| Crystal | Symmetry | Case | Method | Remark | Atomic p spin population ρp (PAW sphere) [electrons] |
|---|---|---|---|---|---|
| alpha-quartz silica | - | pair made of oxygen-site carbon and silicon-site boron (C_O–B_Si), charge 0, spin 1/2, about C1 symmetry, nucleus: O with 1 C at 1.38 Å and 1 Si at 1.63 Å, 1.38 Å from the atom with the most spin | DFT-HSE06 | - | 0.086 |
| sinoite (disilicon dinitride oxide) | - | pair made of hydrogen in an interstitial position and oxygen-site fluorine (H_i–F_O), charge -1, spin 1/2, about Cs symmetry, nucleus: N with 3 Si at 1.71 to 1.79 Å, 1.79 Å from the atom with the most spin, mean of 2 alike | DFT-HSE06 | this charge is never the stable one | 0.019 |
| β-silicon nitride | - | interstitial nitrogen (N_i), charge +2, spin 1/2, about Cs symmetry, nucleus: N with 1 N at 1.17 Å and 1 Si at 1.74 Å, part of the defect and with the most spin | DFT-HSE06 | - | 0.430 |
| monoclinic HfO2 | P21/c | Sn on Hf's site, charge -1, spin 1/2, about C1 symmetry, nucleus: O with 3 Hf at 2.09 to 2.21 Å and 1 Sn at 2.36 Å, 2.36 Å from the atom with the most spin | DFT-HSE06 | this charge is never the stable one | 0.029 |
| alpha-Al2O3 | R-3c | P on Al's site, charge +1, spin 1/2, about C3 symmetry, nucleus: O with 3 Al at 1.81 to 1.94 Å, 2.23 Å from the atom with the most spin, mean of 3 alike | DFT-HSE06 | this charge is never the stable one | 0.081 |
| m-zirconia | - | zirconium-site copper (Cu_Zr), charge 0, spin 1/2, about C1 symmetry, nucleus: O with 1 Cu at 1.86 Å and 2 Zr at 2.14 to 2.20 Å, 2.77 Å from the atom with the most spin | DFT-HSE06 | - | 0.024 |
| hexagonal lanthanum oxide | P-3m1, No. 164 | pair made of hydrogen in an interstitial position and hydrogen in an interstitial position (H_i–H_i), charge -1, spin 1/2, about C2 symmetry, nucleus: O with 4 La at 2.30 to 2.43 Å and 2 H at 2.46 to 2.55 Å, 2.46 Å from the atom with the most spin, mean of 2 alike | DFT-HSE06 | this charge is never the stable one | 0.047 |
| IGZO (InGaZnO4) | P2/m, No. 10 | pair made of oxygen-site nitrogen and zinc-site lithium (N_O–Li_Zn), Ga and Zn ordered in rows, charge -1, spin 1/2, on the O site with 2 Ga and 2 Zn at a mean 2.03 Å, about Cs symmetry, nucleus: N with 2 Ga at 1.90 Å and 1 Zn at 1.96 Å, part of the defect and with the most spin | DFT-HSE06 | - | 0.577 |
| gallium nitride (GaN) | - | pair made of the gallium vacancy and gallium-site aluminum (V_Ga–Al_Ga), charge -1, spin 1, about C1 symmetry, nucleus: N with 3 Ga at 1.92 to 1.93 Å, with the most spin, mean of 2 alike | DFT-HSE06 | - | 0.535 |